PBEsol on HSE06 geometries predicts that C at the Al position paired with Si at the Al position in alpha-alumina (R-3c, no. 167) (charge +1, spin 1/2, about C3 symmetry, nucleus: Al with 6 O at 1.88 to 1.96 Å, 2.76 Å from the atom with the most spin) has a ²⁷Al quadrupolar coupling constant of 1.60 MHz and a Voronoi spin population of the atom of 0.013 electrons.

PBEsol on HSE06 geometries predicts that Au at the Al position in w-aluminum nitride (charge 0, spin 1, about C1 symmetry, nucleus: Al with 4 N at 1.88 to 1.90 Å, 3.12 Å from the atom with the most spin) has a ²⁷Al quadrupolar coupling constant of 3.15 MHz and a Voronoi spin population of the atom of 0.003 electrons.